Calculated properties

reaction Ru(Me-amd)2(CO)2* → Ru(Me-amd)2(CO)* + CO* on Ru(0001) precovered with 13.2 Al per nm², 1.59 nm² cell, Me-amd: N,N'-dimethylacetamidinate by optB88-vdW//rev-vdW-DF2 (remark: the same calculation in rev-vdW-DF2 missed its lab check on clean surfaces' barriers; the surface itself rearranges; the search may have missed a lower arrangement of the layer; the clean surface was searched harder than the layer; it binds differently on the clean surface) -> ΔE_TS relative to the clean surface (gas-phase reference for both) 3.90 eV